Simulation summary

At the DFT (LDA) level, Ti3Ni5 (#38) (remark: doubtful: it includes the strain energy of another functional's geometry) shows an energy of mixing from Ti and Ni in the P63/mmc structure of -426.9 meV/atom.